Computed values

r²SCAN+rVV10 with HSE06 band edges run on film of R-3m B6As (10-11) on P4/nmm BaHCl (001) finished: valence band offset of B6As with respect to BaHCl = 1.00 eV, conduction band offset of B6As with respect to BaHCl = -0.04 eV
r²SCAN+rVV10 with HSE06 band edges run on film of Fd-3m MgRh2O4 (110) on P-4m2 InGaAs2 (100) [zincblende (110)] finished: valence band offset of MgRh2O4 with respect to InGaAs2 = -1.15 eV, conduction band offset of MgRh2O4 with respect to InGaAs2 = 1.41 eV
r²SCAN+rVV10 with HSE06 band edges run on P4/mmm MnIr (112) on Fm-3m UN2 (110) (remark: this method failed a lab check: a barrier's change between two metals on one substrate) finished: n-type Schottky barrier = 0.23 eV, p-type Schottky barrier = 1.11 eV
r²SCAN+rVV10 with HSE06 band edges run on Fd-3m Pd13Te3 (110) on F-43m AlSb (110) (remark: this method failed a lab check: a barrier's change between two metals on one substrate) finished: n-type Schottky barrier = 0.79 eV, p-type Schottky barrier = 0.76 eV